Calculated properties

Compound  Space group  System  Theory  Remark  Result
NbC (columbium carbide)  Fm-3m, no. 225  vacancy-mediated copper diffusion, replacing carbon, with a carbon-site vacancy as its partner  optB86b-vdW on r2SCAN geometries  not checked against measurements; activation energies built on it missed their lab check  migration barrier (in all three dimensions) 2.69 eV; top of the highest hop in which the guest moves (above the lowest guest-vacancy pair) 2.45 eV
ZB gallium monoarsenide  -  zinc interstitial migration, path: the lowest for long-range travel, charge +2  HSE06  -  migration barrier 0.48 eV